Computed values

hexagonal FeSiTi [P6₃/mmc] | DFT-PBEsol | ΔEf: -0.7 eV per atom